First-principles data

cubic Ba2AlIrO6 [Fm-3m] / HSE06 / calculated single-spin-channel band gap 3.03 eV
rhombohedral Ag6ReCl12 [R-3] / HSE06 / calculated single-spin-channel band gap 2.22 eV
orthorhombic MnCmSe3 [Cmcm] / HSE06 / calculated single-spin-channel band gap 1.62 eV
Y6CoSe5 [C2/m] / HSE06 / calculated single-spin-channel band gap 0.87 eV